{"compound": "Zr2Mn3Ni", "space_group": "R-3m", "method": "r²SCAN", "plasma frequency [eV]": 3.18, "rms Fermi velocity [×10⁵ m/s]": 3.39, "resistivity times mean free path [×10⁻¹⁶ Ω m²]": 18.2, "lowest plasma frequency [eV]": 3.06, "highest plasma frequency [eV]": 3.40, "resistivity times mean free path along best axis [×10⁻¹⁶ Ω m²]": 16.9}
{"compound": "Sr5CaAg6", "space_group": "Immm", "method": "r²SCAN", "reflectance (450 nm) [%]": 52, "reflectance (550 nm) [%]": 46, "reflectance (633 nm) [%]": 38, "reflectance (650 nm) [%]": 37}
{"compound": "RuI3Cl", "space_group": "Cmcm", "method": "r2SCAN+rVV10", "field gradient Vzz (Ru) [×10²¹ V/m²]": 7.19, "field gradient's asymmetry (Ru)": 0.31, "quadrupole coupling size (Ru) [MHz]": 79.9, "highest NQR line (Ru) [MHz]": 23.6, "field gradient Vzz (Cl) [×10²¹ V/m²]": 16.7, "field gradient's asymmetry (Cl)": 0.00}
{"compound": "NiCuAu6", "space_group": "I4/mmm", "method": "r²SCAN", "unscreened plasma energy of free electrons [eV]": 6.62, "least unscreened plasma energy over polarisations [eV]": 6.12, "plasmonic quality −ε1/ε2 at 633 nm": 1.1, "sunlight absorbed by an opaque piece [%]": 28, "daylight through a 10 nm film [%]": 33, "width of hyperbolic range [eV]": 0.00}
{"compound": "SrMgAu2Si2", "space_group": "P-3m1", "method": "r²SCAN", "electrons per atom (filled shells, Au 5d)": 9.6, "band centre from the Fermi level (filled shells, Au 5d) [eV]": -5.65, "electrons per atom (filled shells, Si 3p)": 3.6, "band centre from the Fermi level (filled shells, Si 3p) [eV]": -3.19}
{"compound": "Y4AgSeS2", "space_group": "P2/m", "method": "r²SCAN", "permittivity at 633 nm (ε1)": -2.7, "permittivity at 633 nm (ε2)": 12}
{"compound": "Ti2Ni9Si", "space_group": "P4/mmm", "method": "r²SCAN", "elastic constant (C11) [GPa]": 325, "elastic constant (C12) [GPa]": 165, "elastic constant (C13) [GPa]": 174, "elastic constant (C33) [GPa]": 319, "elastic constant (C44) [GPa]": 147, "elastic constant (C66) [GPa]": 138}
{"compound": "Ba3SrI8", "space_group": "I4/mmm", "method": "r2SCAN+rVV10", "energy above hull [meV/atom]": 43, "cohesive energy [eV/atom]": 3.70, "density [g/cm³]": 4.60, "formation energy with spin-orbit coupling [eV/atom]": -1.998}
{"compound": "Y6Zn2In", "space_group": "Immm", "method": "r²SCAN", "reflectance (450 nm) [%]": 45, "reflectance (550 nm) [%]": 51, "reflectance (633 nm) [%]": 58, "reflectance (650 nm) [%]": 60}
{"compound": "TlAgScBr6", "space_group": "C2", "method": "r2SCAN+rVV10 shifted to the HSE06 gap", "refractive index at long wavelengths": 3.02, "electronic permittivity": 9.14, "refractive index at 589 nm": 1.96, "birefringence at long wavelengths": 1.353, "birefringence at 589 nm": 0.283, "onset of direct absorption at 1 per μm [eV]": 0.79}
{"compound": "Ca2Ru2Ga3", "space_group": "C2/m", "method": "r²SCAN", "formation energy [eV per atom]": -0.39}
{"compound": "C7H12Ag3N3O6S", "space_group": "P-1", "method": "r2SCAN+rVV10", "nearest neighbours (N–H) [Å]": 1.02, "nearest neighbours (C–H) [Å]": 1.08, "nearest neighbours (C–O) [Å]": 1.26, "nearest neighbours (C–C) [Å]": 1.38, "nearest neighbours (O–S) [Å]": 1.46, "nearest neighbours (Ag–N) [Å]": 2.09}
{"compound": "Cs3H2Br", "space_group": "P-3m1", "method": "r2SCAN+rVV10", "quadrupole coupling size (Br) [MHz]": 16.7, "highest NQR line (Br) [MHz]": 8.34}
{"compound": "Mg4Ag", "space_group": "I4/mmm", "method": "r²SCAN", "states at the Fermi level [per eV per atom]": 0.31}
{"compound": "Mn3Pd3Pt2", "space_group": "Cmmm", "method": "r²SCAN", "states at Fermi level with spin-orbit coupling [per eV per atom]": 0.43}
{"compound": "Ca2FeTeO6", "space_group": "P-1", "method": "r2SCAN+U", "electrons per atom (filled shells, Fe 3d)": 6.2, "band centre from the valence band top (filled shells, Fe 3d) [eV]": -3.35, "electrons per atom (filled shells, Te 5s)": 0.7, "band centre from the valence band top (filled shells, Te 5s) [eV]": -10.81, "electrons per atom (filled shells, Te 5p)": 1.2, "band centre from the valence band top (filled shells, Te 5p) [eV]": -6.93}
{"compound": "NaZnGaBr4", "space_group": "P21/m", "method": "r2SCAN with spin–orbit coupling", "valence spin splitting [meV]": 0.00, "valence spin splitting coefficient α [eV Å]": 0.00, "conduction spin splitting [meV]": 0.00, "conduction spin splitting coefficient α [eV Å]": 0.00}
{"compound": "Cs3(B12H12)I", "space_group": "R-3m", "method": "r2SCAN shifted to the HSE06 gap", "onset of direct absorption at 1 per μm [eV]": 5.78, "calculated onset above band gap [eV]": 0.09, "onset of direct absorption at 10 per μm [eV]": 6.40, "direct absorption at 589 nm [per μm]": 0.00, "efficiency of an ideal solar cell 0.5 μm thick by direct absorption [%]": 0.0}
{"compound": "NiIr", "space_group": "P4/mmm", "method": "r²SCAN", "colour CIELAB (L*)": 90, "colour CIELAB (a*)": 1, "colour CIELAB (b*)": 3, "colour CIELAB (C*)": 3}
{"compound": "RbBaPaSe4", "space_group": "I4mm", "method": "r2SCAN+rVV10", "electron mass (in the ab plane) [m_e]": 2.8}
{"compound": "La2Pt9Ga16", "space_group": "Immm", "method": "r²SCAN", "resistivity times mean free path along worst axis [×10⁻¹⁶ Ω m²]": 49.5}
{"compound": "CuCrTaS4", "space_group": "Imma", "method": "r²SCAN", "quadrupole coupling size (Cr) [MHz]": 5.87, "highest NQR line (Cr) [MHz]": 3.21, "field gradient Vzz (Ta) [×10²¹ V/m²]": -8.93, "field gradient's asymmetry (Ta)": 0.62, "quadrupole coupling size (Ta) [MHz]": 684, "highest NQR line (Ta) [MHz]": 141}
{"compound": "gamma-SeO2", "method": "GW (G0W0 from r2SCAN)", "calculated least direct gap [eV]": 6.06, "quasiparticle weight at valence top": 0.76, "quasiparticle weight at conduction bottom": 0.81, "calculated band gap with spin-orbit coupling [eV]": 5.86, "calculated least direct gap with spin-orbit coupling [eV]": 6.03}
{"compound": "Ta4Nb7", "space_group": "P-1", "method": "r²SCAN", "remark": "metallic, and in good metals electrons carry most of the heat", "bulk over shear modulus": 4.14, "longitudinal sound speed [km/s]": 4.61, "transverse sound speed [km/s]": 1.97, "mean sound speed [km/s]": 2.23, "Debye temperature [K]": 253, "minimum lattice thermal conductivity [W/(m K)]": 0.69}
{"compound": "Tb4PdGa12", "space_group": "Im-3m", "method": "r²SCAN", "interband ε2 (3 eV)": 17, "interband ε2 (5 eV)": 7.6}
{"compound": "TaV2PtN", "space_group": "P4/mmm", "method": "r²SCAN", "interband ε2 (0.5 eV)": 32, "interband ε2 (0.75 eV)": 27, "interband ε2 (1 eV)": 29, "interband ε2 (1.25 eV)": 31, "interband ε2 (1.5 eV)": 28, "interband ε2 (2 eV)": 25}
{"compound": "Cs2OsCl6", "space_group": "I4/mmm", "method": "HSE", "calculated band gap [eV]": 1.60}
{"compound": "Ho6Zn23", "space_group": "Fm-3m", "method": "r²SCAN", "reflectance (450 nm) [%]": 58, "reflectance (550 nm) [%]": 59, "reflectance (633 nm) [%]": 61, "reflectance (650 nm) [%]": 61}
{"compound": "2H-MoSeS", "space_group": "P63mc", "method": "r2SCAN+rVV10", "field gradient Vzz (S) [×10²¹ V/m²]": -5.27, "field gradient's asymmetry (S)": 0.00, "quadrupole coupling size (S) [MHz]": 8.84, "highest NQR line (S) [MHz]": 4.42}
{"compound": "Sr2ScPt4Ge3", "space_group": "P-4m2", "method": "r²SCAN", "absorption of a small sphere in water (400 to 700 nm) [μm²/μm³]": 19, "absorption of a small sphere in water (700 to 1350 nm) [μm²/μm³]": 8.9}
{"compound": "CH8AsN3O4", "space_group": "P21/c", "method": "HSE", "calculated band gap [eV]": 5.74}
{"compound": "C10H16Br3HgN", "space_group": "P-1", "method": "r2SCAN+rVV10", "mean Bader charge (N) [e]": -1.03, "mean Bader charge (H) [e]": 0.07, "mean Bader charge (Hg) [e]": 0.68, "mean Bader charge (C) [e]": 0.06, "mean Bader charge (Br) [e]": -0.49}